Calculated properties

Within r2SCAN+rVV10, CsErCdTe$_3$ (space group Cmcm, No. 63) is found to have an energy separation ΔE to the next valence band of 0.06 eV.